Computed values

Crystal, Symmetry, Case, Theory, Remark, Result
monoclinic zinc diarsenide, -, "Co_Zn defect (site 1 of 2), 1 in 8", LAK, -, net spin magnetisation per cell 3 Bohr magnetons; largest local magnetic moment (spin contribution) 2.274 Bohr magnetons
rhombohedral Ni3AuBi8, "R-3, rhombohedral", "(0001) slab, 11.2 Å film", HSE, "doubtful: the cells may differ in a second way, such as a distortion that only some of them made, so their differences needn't come from the stated change", density of states within about 0.2 eV of the Fermi energy 0.475 states/eV per atom
U2Co3Si, P63/mmc, "(10-10) surface, 13.1 Å film", rVV10, -, WF 3.73 eV
Sn6S2SeTe3, C2/m, -, GGA-PBEsol, -, E_form -0.36 eV atom⁻¹
monoclinic Co2Ni3Al2, "C2/m, monoclinic", "(1 1 0) slab, 9.8 Å film", r²SCAN, doubtful: it includes the strain energy of another functional's geometry, surface energy σ 2.45 J/m2
monoclinic IrSn4, "C2/m, monoclinic", "H_i× defect, 30-atom cell", vdW-DF-cx, -, density of states within about 0.4 eV of the Fermi energy 0.366 states/eV per atom
TiTaW2, F-43m, -, MACE-MPA-0 (machine-learned potential), -, E_form -0.04 eV atom⁻¹
Ta5Nb2Ni6, -, "(10-11) film, about 8 Å thick (on the ordered crystal's own axes)", r²SCAN, -, density of states within about 0.2 eV of the Fermi energy 1.018 states/eV per atom
rhombohedral AuIn2Sn2Sb, "R-3m, rhombohedral", "(10-10) slab, 9.2 Å film", PET-OMAD-S (machine-learned potential), -, surface energy σ 0.40 J/m2
NaIO3, Pnma, "(100) surface, 9.6 Å film", r²SCAN, -, surface energy σ 0.36 J/m2
tetragonal RuCo2GeSi2, "P4mm, tetragonal", -, GGA-PBEsol, -, mean atomic volume 11.6 A^3/atom
tetragonal La2Cu3Ga4Ge, "P-4m2, tetragonal", "Ge_Cu× defect (4-fold site), 40-atom cell", HSE, -, density of states within about 0.4 eV of the Fermi energy 0.294 states/eV per atom
wurtzite AlN, P63mc, "Na substituting for Al, 1 in 24", GGA-PBEsol, -, substitutional energy 7.27 eV
monoclinic Pt4CuGa, "C2/m, monoclinic", -, SevenNet-0 (machine-learned potential), -, E_form -0.30 eV atom⁻¹
monoclinic SrSbS2I, "P21/m, monoclinic", "(1 1 0) slab, 8.4 Å film", GGA-PBEsol, -, ionization energy 5.94 eV
hexagonal Ca3Mg2Au3, "P63/mcm, hexagonal", "Vac_Au× defect, 32-atom cell", r²SCAN, -, density of states within about 0.4 eV of the Fermi energy 0.529 states/eV per atom
BaPdO3, C2/m, "(100) surface, 19.5 Å film", GGA-PBEsol, -, CBM depth below vacuum 2.46 eV
monoclinic Ti4Ge2AlPb, "P2/m, monoclinic", -, HSE, -, density of states within about 0.4 eV of the Fermi energy 0.411 states/eV per atom
VMoIr6, P-6m2, "Cu substituting for Ir (site 2 of 2), 16.7% Cu", TASK, -, density of states within about 0.4 eV of the Fermi energy 0.624 states/eV per atom
cubic Ba3RaTe4, "Pm-3m, cubic", -, r2SCAN+rVV10, -, conduction-band effective mass 0.38 m₀
ZnV2O4, I41/amd, "Ga substituting for V, 1 in 8", HSE, doubtful: it includes the strain energy of another functional's geometry, substitutional energy 2.37 eV
tetragonal TiRh5Ga4, "P4/mmm, tetragonal", "(1 1 0) slab, 8.3 Å film", HISS, -, calculated band gap Eg 0.00 eV
tetragonal Ta3Nb3In2, "I4mm, tetragonal", -, GGA-PBEsol, -, bulk modulus K 163 GPa
rhombohedral MgCd5S6, "R3, rhombohedral", "Cu_Cd defect (site 3 of 3), 1 in 20", PBEsol+D3(BJ), doubtful: it includes the strain energy of another functional's geometry, substitutional energy 1.95 eV